DFT results

We ran r2SCAN meta-GGA on neutral interstitial N (N_{i}) in Ni3VSe4 (No. 215) (32-atom supercell) and found that its density of states within about 0.4 eV of the Fermi level is 0.724 states/eV per atom.
We ran PET-OMat-S (machine-learned potential) on PdMo2V3 (No. 123) and found that its elastic constant C44 is 44.75 GPa, its Poisson's ratio (Hill average) is 0.365, its longitudinal speed of sound in a polycrystal is 5.671 km/s, its transverse speed of sound in a polycrystal is 2.618 km/s and its elastic Debye temperature is 359.4 K.